Calculations on ordered Mg0.5Cd0.5Al0.5Ga1.5O4 in R3m with DFT (PBEsol) yield an energy of mixing from MgCdGa4O8 and MgCdAl4O8 in the F-43m structure of 3.581 meV/atom.